DFT results

Formula	Case	Method	Quadrupole coupling eQVzz/h of ⁶⁹Ga [MHz]	Net spin on the atom (in its Voronoi cell) [electrons]
alpha-gallium mononitride	Cd_Ga–As_N complex, charge 0, spin 1/2, about Cs symmetry, nucleus: Ga with 3 N at 1.92 to 1.94 Å and 1 As at 2.27 Å, 2.27 Å from the atom with the most spin, mean of 2 alike	DD-PBE0 on HSE06 geometries	13.4	0.010